compound  case  method  remark  mean energy of the majority-spin Mo d level in the conduction band (above the valence band edge) [eV]  bottom of the majority-spin Mo d level in the conduction band (above the valence band edge) [eV]  top of the majority-spin Mo d level in the conduction band (above the valence band edge) [eV]  filling of the majority-spin Mo d level in the conduction band [%]  share on Mo of the majority-spin Mo d level in the conduction band [%]
heavily molybdenum-doped SnO2 (P42/mnm) with 3.12% tin-site substitution (8.6×10²⁰ cm⁻³)  periodic charge-neutral doping, pristine r2SCAN lattice constants, SOC not included  LAK on r2SCAN geometries  not checked against measurements  2.99  2.98  3.00  0.0  78